Computed values

r2SCAN gives Zn on the In site (ZnIn) in In3Pd2Sc3 (P-62m) (1/9 substitution) an a-axis lattice constant of 7.405 Å, a unit-cell parameter c of 3.380 Å, a ⟨d⟩ from the doped site to its 12 NNs of 3.085 Å and a relative variation of the volume per atom of -1.131 %.

HSE06 gives the (110) surface of VRhNiZn (P4mm) (7.7 Å film) (remark: doubtful: it includes the strain energy of another functional's geometry) a surface energy per unit area of 1.95 J m⁻².

HSE06 predicts that a (11-20)-oriented In2TaTi3C2 surface (P3m1) (7.8-Å-thick slab) (remark: doubtful: it includes the strain energy of another functional's geometry) has a surface energy per unit area of 2.45 J m⁻².

r²SCAN+SOC predicts that a neutral C-site vacancy (VC) (next to 1 Hf, 3 Nb and 2 Ta) in Nb2Ta2HfC5 (C2/m) (cell size N_atoms = 30) has a N(E) within ~0.4 eV of E_F of 0.320 states/eV per atom.